Computed values

Calculations on rhombohedral Sn₁₅Pt₁₆S₁₇ (space group R3) with r2SCAN yield a density of 9.74 g/cm³ and a cohesive energy of 4.57 eV/atom. Calculations on monoclinic PtNiS₂Cl₂ (space group P2/m) with r2SCAN+rVV10 yield a density of 5.40 g/cm³, an energy above competing phases of 213 meV/atom and a cohesive energy of 3.88 eV/atom.